DFT-PBEsol gives ScCu4In (F-43m) (+2.4% uniaxial strain along [001]) (remark: without LO-TO splitting) a top zone-centre optical mode of 309 cm-1.
r2SCAN+D3(BJ) predicts that ordered Zr0.75Ti0.25Se0.5Te1.5 (P2/m) ((001)-plane biaxial strain: +2%, cell clamped out of plane) (remark: without LO-TO splitting) has a top zone-centre optical mode of 236 cm-1.
DFT-PBEsol gives Pd2ScY (Fm-3m) (with the lattice vectors of YScCu2) (remark: without LO-TO splitting) a top zone-centre optical mode of 218 cm-1.
DFT (r2SCAN) predicts that LaMg2 (Fd-3m) (with the lattice vectors of Mg2Y) (remark: without LO-TO splitting) has a top zone-centre optical mode of 335 cm-1.